Simulation summary

Within r2SCAN+rVV10, two C atoms substituting for neighbouring S atoms in the same atomic plane of free-standing monolayer 2H-WS2 (remark: a lower bound, as the guest's own compounds aren't counted; not checked against measurements) is found to have a formation energy when neutral (W-rich, with C from graphite) of 5.02 eV and a formation energy when neutral (S-rich, with C from graphite) of 7.57 eV.

Within rev-vdW-DF2, free-standing 2H-MoTe2 monolayer with an adsorbed Mg atom (remark: not checked against measurements) is found to have a formation energy when neutral (from hcp Mg) of 1.08 eV.

Within r2SCAN+rVV10, Pt adatom on free-standing monolayer GaS (remark: not checked against measurements) is found to have a formation energy when neutral (from fcc Pt) of 2.43 eV.